Calculated properties

Q: What does r²SCAN give for monoclinic Ba4In4AsP3 in Pm, No. 6?
A: The average distance from P to its 2 nearest neighbors is 2.672 Å and the average distance from As to its 2 nearest neighbors is 2.749 Å.